Calculated properties

Compound  System  Functional  Remark  Result
thermal ALD of MoSi2 on Mo/Si-terminated tetragonal MoSi2(110) from MoOCl4, then SiH4  doses: 10 Pa for 2 s then 100 Pa for 10 s, with 5 s purges  a mean-field microkinetic model on RPBE//rev-vdW-DF2 (worse than guessing on published processes)  this model missed its lab check; some by-products' volatility is assumed; no growth of MoSi2, with solid SiO2 favoured; that may be false, as this functional puts deposition too far uphill; the amount may depend on the film's assumed reach  net growth per cycle (GPC) of Mo at 100 °C 0.00 atoms/nm²; net growth per cycle (GPC) of Si at 100 °C 0.00 atoms/nm²
thermal ALD of Mo5Si3 on Si-terminated Mo5Si3(110) from MoI4, then Si2H6  doses: 10 Pa for 2 s then 100 Pa for 10 s, with 5 s purges  a mean-field microkinetic model on r2SCAN+rVV10//rev-vdW-DF2 (worse than guessing on published processes)  this model missed its lab check; growth from the precursor alone may be false; some by-products' volatility is assumed; no growth of Mo5Si3; that may be false, as this functional puts deposition too far uphill  net growth per cycle (GPC) of Mo at 100 °C 0.00 atoms/nm²; net growth per cycle (GPC) of Si at 100 °C 0.00 atoms/nm²; net growth per cycle (GPC) of Mo at 200 °C 0.00 atoms/nm²; net growth per cycle (GPC) of Si at 200 °C 0.00 atoms/nm²; net growth per cycle (GPC) of Mo at 300 °C 0.00 atoms/nm²; net growth per cycle (GPC) of Si at 300 °C 0.00 atoms/nm²
thermal atomic layer deposition of molybdenum on Mo(110) from bis(cyclopentadienyl)molybdenum dichloride and then N₂H₄  doses: 10 Pa for 2 s then 100 Pa for 10 s, with 5 s purges  a mean-field microkinetic model on r2SCAN+rVV10//rev-vdW-DF2 (worse than guessing on published processes)  this model missed its lab check; the precursor already loosens a ligand as it lands; the model has no sink for the precursor's carbon, so any that stays limits growth; saturation is unsure, as dense layers rebuild the surface; no growth of Mo, with solid C favoured; that may be false, as this functional puts deposition too far uphill  net growth per cycle (GPC) of Mo at 100 °C 0.00 atoms/nm²; net growth per cycle (GPC) of Mo at 200 °C 0.00 atoms/nm²; net growth per cycle (GPC) of Mo at 300 °C 0.00 atoms/nm²